Formula & Symmetry & System & measured & Method & Bulk modulus B0 [GPa] \\
\hline
Mg2Zn5O7 & Cm & - & - & SevenNet-0 (machine-learned potential) & 125 \\
In3GaTe2Se2 & P3m1 & - & - & PBE+D3(BJ) & 26 \\
NdCoB2 & Pmn21 & - & - & PET-OMat-S (machine-learned potential) & 122 \\
PdNiGe & P63/mmc & - & - & SevenNet-l3i5 (machine-learned potential) & 158 \\
ThSbS & P4/nmm & - & - & DFT-PBEsol & 94 \\
W3Nb2 & I4/mmm & - & - & PET-OMAD-S (machine-learned potential) & 228 \\
Zn3HgSe4 & Pm & - & - & PET-OMat-S+D3(BJ) (machine-learned potential) & 58 \\
CuFeP2O7 & C2 & - & - & MACE-MPA-0 (machine-learned potential) & 89 \\
Hf3PtSi4 & Pm & - & - & MACE-MPA-0 (machine-learned potential) & 121 \\
NbWSSe3 & P3m1 & - & - & GFN1-xTB (tight binding) & 52 \\
Pd3Ir & Pm-3m & - & - & DFT-PBEsol & 251 \\
InGaSSe & P-6m2 & - & - & PET-OMat-S+D3(BJ) (machine-learned potential) & 30 \\
Ba2BiSbO6 & Fm-3m & - & - & MACE-MPA-0+D3(BJ) (machine-learned potential) & 130 \\
HfNbO4 & C2/m & - & - & SevenNet-0+D3(BJ) (machine-learned potential) & 175 \\
Y4PSe3 & Pm-3m & in the unit cell of Y4PS3 & - & DFT-PBE & 120 \\
anatase-type SnO2 & - & - & SnO2 (rutile, P42/mnm): bulk modulus 211.73 GPa (298 K, isothermal, Hill average from single-crystal constants, ultrasonic pulse) & rVV10 & 141 \\
Sc3InAl2N6 & P3m1 & - & - & DFT-PBEsol & 218 \\
WP & I41md & in the unit cell of TaP & - & PET-MAD-S 1.6 (machine-learned potential) & 165 \\
Al2SeS & P-6m2 & - & - & PBE+D3(BJ) & 32 \\
Mg6ZnS7 & R-3m & - & - & SevenNet-0 (machine-learned potential) & 73 \\
SnSiC2 & R3m & - & - & PET-OMAD-S (machine-learned potential) & 143 \\
Y4S5O & Cm & - & - & MACE-MPA-0+D3(BJ) (machine-learned potential) & 75 \\
cubic CsPbCl3 & Pm-3m & - & bulk modulus 20.5 GPa (cubic perovskite, single crystal, 323 K, adiabatic, Hill average from single-crystal elastic constants, ultrasonic pulse) & PBE+D3 & 27 \\
BaTaPO2 & P4/mmm & - & - & DFT-PBEsol & 142 \\